## RbRhTeO6 (P312, trigonal)
DFT-r2SCAN results
valence-band hole effective mass within the ab plane: 5.2 m_0
m*_h,∥c: 24 m_0

## Cs4HTeBr (I4mm, tetragonal)
r2SCAN+rVV10 results
valence-band hole effective mass within the ab plane: 1.8 m_0

## Sr3BiMnO6 (P21/c, monoclinic)
r2SCAN+U results
effective hole mass along a direction tilted 13° from the normal to the b–c plane: 4.1 m_0
hole effective mass at 13 degrees from the crystallographic c direction: 4.7 m_0
hole effective mass along the b axis: 5.7 m_0

## Mg2HgCdS4 (I-42m, tetragonal)
DFT-r2SCAN results
valence-band hole effective mass within the ab plane: 0.99 m_0
m*_h,∥c: 1.4 m_0

## Cs2B4O5(OH)4·H2O (P-1, triclinic)
DFT-r2SCAN results
effective hole mass 7° away from the [011] direction: 24 m_0
effective hole mass 15° away from the [01−1] direction: 38 m_0

## Rb4PtO4 (C2/m, monoclinic)
DFT-r2SCAN results
hole mass along the a-axis: 10 m_0
hole effective mass along the b axis: 18 m_0

## MgCoTi(PO4)3 (R3c, rhombohedral)
r2SCAN+U results
valence-band hole effective mass within the ab plane: 1.8 m_0
m*_h,∥c: 13 m_0

## CsRbGeTeS2 (C2/m)
r2SCAN+rVV10 results
hole effective mass along the b axis: 0.66 m_0
effective hole mass along a direction tilted 17° from the normal to the b–c plane: 1.8 m_0
hole effective mass at 17 degrees from the crystallographic c direction: 4.7 m_0

## Ac4O2S3F2 (P-3m1, trigonal)
DFT-r2SCAN results
valence-band hole effective mass within the ab plane: 2.0 m_0
m*_h,∥c: 3.9 m_0

## K7O2IBr2 (I4/mmm, tetragonal)
r2SCAN+rVV10 results
valence-band hole effective mass within the ab plane: 1.3 m_0

## Cs3Y3PuS8 (R-3m, rhombohedral)
r2SCAN+rVV10 results
valence-band hole effective mass within the ab plane: 1.5 m_0
m*_h,∥c: 10 m_0

## Ag2PtBr8 (C2/m, monoclinic)
r2SCAN+rVV10 results
effective hole mass along a direction tilted 8° from the normal to the b–c plane: 1.8 m_0
hole effective mass along the b axis: 2.5 m_0
hole effective mass at 8 degrees from the crystallographic c direction: 6.6 m_0

## C18H28N2O9 (C2, monoclinic)
r2SCAN+rVV10 results
hole effective mass along the b axis: 6.0 m_0
effective hole mass 7° away from the [10−1] direction: 8.5 m_0
effective hole mass 25° away from the [101] direction: 11 m_0

## Fe4O3F5 (Imm2, orthorhombic)
r2SCAN+U results
hole mass along the a-axis: 4.5 m_0
hole effective mass along the b axis: 28 m_0

## NaPb2LaCl8 (P2/m)
r2SCAN+rVV10 results
m_h at 17° to the (001) plane normal: 0.98 m_0
hole effective mass at 17° from the a axis: 2.3 m_0
hole effective mass along the b axis: 7.2 m_0

## MgZnSi2As4 (I-4, tetragonal)
DFT-r2SCAN results
valence-band hole effective mass within the ab plane: 0.49 m_0
m*_h,∥c: 0.30 m_0

## Ag2CmO4 (C2/c, monoclinic)
DFT-r2SCAN results
m_h at 21° to the (001) plane normal: 1.4 m_0
hole effective mass along [10−1]: 9.2 m_0
hole effective mass along the b axis: 44 m_0

## NaCdSbS3 (C2/c, monoclinic)
DFT-r2SCAN results
effective hole mass along a direction tilted 16° from the normal to the b–c plane: 1.2 m_0
hole effective mass along the b axis: 1.6 m_0
hole effective mass at 16 degrees from the crystallographic c direction: 2.0 m_0

## Ca(XeF2)4(AsF6)2 (P21)
r2SCAN+rVV10 results
hole effective mass at 5 degrees from the crystallographic c direction: 20 m_0

## KNaPtF6 (P312, trigonal)
DFT-r2SCAN results
valence-band hole effective mass within the ab plane: 23 m_0
m*_h,∥c: 18 m_0

## RbNaReBr6 (P-31c, trigonal)
r2SCAN+rVV10 results
valence-band hole effective mass within the ab plane: 5.7 m_0
m*_h,∥c: 20 m_0

## C6H13NO3 (P-1, triclinic)
r2SCAN+rVV10 results
hole effective mass at 9° from the a axis: 2.5 m_0
effective hole mass 13° away from the [11−1] direction: 6.4 m_0

## Li3Sc3ZrSe8 (R-3m)
DFT-r2SCAN results
valence-band hole effective mass within the ab plane: 0.37 m_0
m*_h,∥c: 3.0 m_0

## C7H5ClN2O (P21/c, monoclinic)
r2SCAN+rVV10 results
hole effective mass along the b axis: 1.7 m_0
hole effective mass along [10−1]: 5.2 m_0
effective hole mass along a direction tilted 22° from the normal to the b–c plane: 27 m_0